Task: estimate the harmonic transition-state theory on optB88-vdW//rev-vdW-DF2 result for the reaction B2* → 2 B* on Si-terminated TaSi2(10-12) (remark: the same calculation in rev-vdW-DF2 missed its lab check on barriers; the surface itself rearranges; a lower path, on which other bonds change too, may exist).
Answer: log10 k_fwd (s⁻¹) at 200 °C 3.2, log10 k_fwd (s⁻¹) at 300 °C 4.9, log10 k_fwd (s⁻¹) at 400 °C 6.1 and log10 kb (s⁻¹ per site, unit coverages) at 300 °C 2.0

Q: What does LDA on r2SCAN geometries give for the APB on (112) in FeAl in No. 221 (with a shift of 1/2[11-1]) (remark: the same calculation in r2SCAN missed its lab check)?
A: The fault energy per unit area is 581 mJ/m².

Task: estimate the harmonic transition-state theory on r2SCAN+rVV10//rev-vdW-DF2 result for the conversion of adsorbed IrCl₃ and adsorbed hydrogen into adsorbed IrCl₂ and adsorbed HCl on Ir(111) (remark: the same calculation in rev-vdW-DF2 missed its lab check on barriers; only an estimate, as no saddle converged).
Answer: log10 of the forward rate constant in s⁻¹ at 200 °C, per site at unit coverages 2.1, log10 of the forward rate constant in s⁻¹ at 300 °C, per site at unit coverages 4.2 and log10 of the forward rate constant in s⁻¹ at 400 °C, per site at unit coverages 5.7

Q: What does HSE06-D3(BJ)//r2SCAN+rVV10 give for the reaction La* + 3 F* + 3 Zn(C2H5)2(g) → La vacancy + La(C2H5)3(g) + 3 ZnF(C2H5)(g) at a top La atom (originally bonded to 9 F) on LaF₃ (0001) surface (1.33 nm² cell) (remark: r2SCAN+rVV10 missed its lab check on which materials etch)?
A: The overall reaction energy per removed atom is 10.26 eV.

Task: estimate the CCSD(T)//ωB97X-D3(BJ) result for the gas-phase dissociative ionization e⁻ + SiBr(OMe) → Si(OMe)⁺ + Br + 2 e⁻ (remark: not checked against measurements).
Answer: Eth (thermochemical, 0 K) 10.11 eV

Task: estimate the r2SCAN-D4//ωB97X-D3(BJ) result for the reactant complex (RC) for the ligand-exchange reaction BBr₃ + SiH₃N(CH₃)₂ → BBr₂N(CH₃)₂ + SiH₃Br in the gas phase (singlet) (remark: not checked against measurements).
Answer: enthalpy change from the free reactants at 298 K -99.7 kJ mol⁻¹

Q: What does DD-r2SCAN give for a Mo interstitial defect (Moᵢ) in 4H-SiC (net spin 2 μB at charge +2 and 1 μB at charge +1) (remark: the spin is unsure; such values missed their lab check)?
A: The luminescence band width at 0 K for capture of an electron by the defect with charge +2 is 0.38 eV and the 0 K emission peak width (FWHM) for capture of a VBM hole by the +1 charge state is 0.37 eV.

Q: What does rev-vdW-DF2 give for Ti(CH₂)Cl₃* on Al-terminated Al₃Ti(110) (remark: some starts fell apart, so it may be short-lived)?
A: The shortest Ti-Al distance (adsorbate Ti, surface Al) is 2.71 Å, the shortest bond from adsorbate Ti to surface Ti is 2.74 Å, the shortest C-Al distance (adsorbate C, surface Al) is 2.00 Å, the shortest Cl-Al distance (adsorbate Cl, surface Al) is 2.33 Å, the internal Ti-C bond length of the adsorbate is 2.46 Å and the internal C-H bond length of the adsorbate is 1.10 Å.